Computed values

Q: What does PBEsol give for Sb_C in 4H-SiC (4H, C(h) site, q = +1) (remark: from a small supercell, whose images affect the defect strongly)?
A: The distance from Sb to Si (the 3 nearest Si) is 2.30 Å, the stretching force constant between Sb and Si (the 3 nearest Si) is 18.2 eV/Å², the distance from Sb to Si (the 4th nearest Si) is 2.32 Å and the stretching force constant between Sb and Si (the 4th nearest Si) is 16.4 eV/Å².